{"formula": "potassium lead chloride", "sg": "P21/c", "case": "r2SCAN+rVV10 optimized structure", "measured": "band gap = 4.79 eV (monoclinic)", "xc": "evGW0", "remark": "it relaxed far from the starting structure", "theoretical least direct gap [eV]": 5.98}